Simulation summary

| Crystal | Symmetry | Method | Remark | Theoretical electronic band gap [eV] |
|---|---|---|---|---|
| AsN3Zn2 | #36 | DD-RSH-CAM with spin-orbit coupling | - | 3.53 |
| BeAl2TiO6 | Pnma | r2SCAN | - | 3.86 |
| ordered CdTe0.75Se0.25 | #215 | DD-RSH-CAM with spin-orbit coupling | - | 1.57 |
| RbRh5S8 | #12 | HSE06 | - | 1.43 |
| AgGaP4Si2 | #82 | HSE06 | - | 1.85 |
| Be4ErIr | #216 | HSE06 | 4f levels left out | 1.17 |
| O6SnTi2 | #60 | DD-r2SCANH with spin-orbit coupling | - | 4.64 |
| B2F8Sn | #225 | HSE06+D3 | - | 7.42 |
| ordered CaHf0.25Ti0.75SiO5 | #2 | PBE0 | - | 5.53 |
| Ga2KTe3Tl | #12 | DD-r2SCANH with spin-orbit coupling | - | 1.41 |
| RaSn | #63 | r2SCAN | - | 0.00 |
| Sr2Ti5O12 | Amm2 | HSE06 | - | 3.25 |